First-principles data

RPBE run on a Ga dangling bond (backed by three N) near the interface of Si3N4 on the polar faces of GaN, 0.6 Å into the GaN from interface 1, the Ga face, (0001), of GaN against Si3N4, total charge 0, reaction: Ga-H + H′2 → Ga-H′ + HH′ (remark: one path at one site in one model; not checked against measurements) finished: E(initial) w.r.t. isolated passivated site (q = 0) + gas-phase H₂ = 1.23 eV, transition-state energy ETS referenced to the isolated neutral passivated dangling bond and H₂(g) = 2.39 eV, final-state energy relative to the isolated neutral passivated site and gas-phase H₂ = 1.23 eV